First-principles data

ordered Mg₀.₁₂₅Cd₀.₈₇₅S₀.₁₂₅Se₀.₈₇₅ (space group P3m1, no. 156) by PET-OMAD-S (machine-learned potential) -> B_0 51 GPa
Au2 Ba1 Ga1 Ge1 (space group I4̄m2, no. 119) by rev-vdW-DF2 -> B_0 65 GPa
Ca3N2 (space group P63/mmc) by PBEsol -> B_0 72 GPa
Br2 Cl1 Cs1 Pb1 (space group Cmc2₁, no. 36) by PBEsol -> B_0 17 GPa
Pt2 Sr1 Zn3 (space group P6/mmm, no. 191) by PET-MAD-S 1.6 (machine-learned potential) -> B_0 98 GPa
Cl6 Cs2 S1 (space group Fm3̄m, no. 225) by PET-OMAD-S (machine-learned potential) -> B_0 12 GPa
Fe2 Pd1 (space group Cmmm, no. 65) by MACE-MPA-0 (machine-learned potential) -> B_0 152 GPa
In2 N5 Sc2 Y1 (space group R3m, no. 160) by PBEsol -> B_0 189 GPa
Ti4IrPd (space group P4/mmm) by HSE06 -> B_0 172 GPa
Ag2 Sc3 Zn1 (space group P4/mmm, no. 123) by HSE06 -> B_0 82 GPa
Co1 Ge2 Si2 Zr1 (space group R3m, no. 160) by PBEsol -> B_0 137 GPa
TiCu2 (space group Fd-3m) by SevenNet-l3i5 (machine-learned potential) -> B_0 140 GPa
Ag1 Au3 Cu2 (space group P4/mmm, no. 123) by PET-OMAD-S (machine-learned potential) -> B_0 146 GPa
Nb1 S1 (space group P6̄m2, no. 187) by PET-OMAD-S (machine-learned potential) -> B_0 171 GPa
Ba3La4O9 (space group R32) by SevenNet-l3i5 (machine-learned potential) -> B_0 86 GPa
Ba2SrB2O6 (space group R-3m) by r²SCAN -> B_0 83 GPa